{"formula": "Li3BrCl2", "sg": "Fdd2, No. 43", "xc": "r²SCAN", "hole effective mass along the c axis [m₀]": 2.9, "a-axis hole effective mass [m₀]": 3.5, "b-axis hole mass m_h,b [m₀]": 24}